Calculated properties

cubic S3Sn4Te (space group No. 221) / PET-OMat-S (machine-learned potential) / formation energy: -0.32 eV atom⁻¹
tetragonal CaO6PbTiZr (space group No. 82) / DFT-PBE / formation energy: -2.76 eV atom⁻¹
orthorhombic Si5Sn (space group No. 44) / DFT (r2SCAN) / formation energy: 0.08 eV atom⁻¹
monoclinic HfO4Sn (space group No. 13) / MACE-MPA-0 (machine-learned potential) / formation energy: -2.72 eV atom⁻¹